{"formula": "otherwise H-covered InN(000-1)", "case": "reaction C2H5* → C2H5(g) (desorption of a radical) at a surface N atom, H on three top atoms in four, a neighbouring N bears H, 1.30 nm² cell", "xc": "HSE06-D3(BJ)//r2SCAN+rVV10", "remark": "not checked against measurements", "desorption energy [eV]": 3.84}